Computed values

When InGa5P6 (P31m) is calculated with LAK (remark: doubtful: it includes the strain energy of another functional's geometry), the formation energy is -0.53 eV atom⁻¹.